Calculated properties

Task: estimate the LAK result for MgZnGeSb2 (P-6m2) (at 0.5 GPa).
Answer: calculated VBM–CBM gap 0.00 eV

Q: What does LDA give for TiNbSi₄ (C2/m) ((001) biaxial strain, ε = +1.5%)?
A: The calculated VBM–CBM gap is 0.00 eV.

Q: What does HSE06@PBE give for InGaO₃ (C2/m) (8 GPa)?
A: The calculated VBM–CBM gap is 3.28 eV.
As measured, InGaO3 (β-Ga2O3 type, C2/m) at ambient pressure has a band gap of 3.3 eV (approximate).

Task: estimate the HSE06@PBE result for β-Si₃N₄ (P6₃/m) ((0001) biaxial strain, ε = +0.75%).
Answer: calculated VBM–CBM gap 5.84 eV
Measurements on unstrained Si3N4 (amorphous) find a band gap of 5.0 eV (approximate value).

Q: What does RPBE give for Na2AlBC2 (P-6m2) (at 4 GPa)?
A: The calculated VBM–CBM gap is 0.00 eV.

Task: estimate the LDA result for Cd4SSe3 (P3m1).
Answer: calculated VBM–CBM gap 0.35 eV

Task: estimate the mBJ result for Nb₂TaK₃O₉ (Amm2) ((100) biaxial strain, ε = +4.5%).
Answer: calculated VBM–CBM gap 3.51 eV

Task: estimate the PBEsol result for Co8SiGe3 (Imm2) (at 4 GPa).
Answer: calculated VBM–CBM gap 0.00 eV

Task: estimate the GW (G0W0 from PBEsol) result for CaMg2Bi2 (P-3m1).
Answer: calculated VBM–CBM gap 1.03 eV

Q: What does LAK give for TiSiC₂ (P6₃mc)?
A: The calculated VBM–CBM gap is 1.62 eV.

Q: What does PBE0 give for tetragonal TiMg₂O₄?
A: The calculated VBM–CBM gap is 5.99 eV.

Q: What does HSE06@PBE give for Hf2SnGeO8 (Immm) (-1.2% uniaxial strain along [100])?
A: The calculated VBM–CBM gap is 3.90 eV.

Task: estimate the LDA result for trigonal Te (ε = +1.5% along [112̄0], all other strain components zero) (remark: doubtful: the gap is so narrow that the bands may be crossed or inverted).
Answer: calculated VBM–CBM gap 0.02 eV
In the lab, unstrained Te (P3121) shows a band gap of 0.33 eV (298 K).

Q: What does r2SCAN+D4 give for BiSbSe₃ (R3m)?
A: The calculated VBM–CBM gap is 0.43 eV.

Task: estimate the PBE0@PBE result for Zr₂SnBaO₆ (Pmm2) ((001) biaxial strain, ε = +0.5%).
Answer: calculated VBM–CBM gap 4.82 eV

Task: estimate the GLLB-SC result for 2H-WTe2 (P63/mmc) (+0.75% uniaxial strain along [1-100]).
Answer: calculated VBM–CBM gap 1.18 eV
In the lab, WTe2 (1T', 6-layer polytype) shows a band gap of 0.06 eV (quantum spin Hall monolayer on bilayer graphene/6H-SiC, ARPES).